| Compound | Space group | System | Theory | Remark | Result |
|---|---|---|---|---|---|
| hafnium diboride | #191 | carbon at an interstitial site, CH4 and H2 partial pressures of 1 bar each, compound formation neglected | r²SCAN | not checked against measurements | log10 of the solubility in C atoms per host atom (100 °C) -79.6; log10 of the solubility in C atoms per host atom (400 °C) -41.8; log10 of the solubility in C atoms per host atom (800 °C) -24.1 |
| Zr | P63/mmc | C trapped at a vacancy, vacancies in equilibrium, under 1 bar each of CH4 and H2, if no compound forms | PBEsol on rescaled r2SCAN geometries | not checked against measurements; a site further from the vacancy may bind it more | log10 of the solubility in C atoms per host atom (100 °C) -13.5; log10 of the solubility in C atoms per host atom (400 °C) -4.7 |
| tungsten silicide | #139 | carbon at an interstitial site, CH4 and H2 partial pressures of 1 bar each, compound formation neglected | RPBE on rescaled r2SCAN geometries | not checked against measurements | log10 of the solubility in C atoms per host atom (100 °C) -67.3; log10 of the solubility in C atoms per host atom (400 °C) -34.8; log10 of the solubility in C atoms per host atom (800 °C) -19.5 |
| cobalt metal | #194 | carbon at an interstitial site, FM, p_CH4 = p_H2 = 1 bar, compound phases excluded | RPBE | this method missed its lab check on heats of solution | log10 of the solubility in C atoms per host atom (100 °C) -19.3; log10 of the solubility in C atoms per host atom (400 °C) -8.4; log10 of the solubility in C atoms per host atom (800 °C) -3.2 |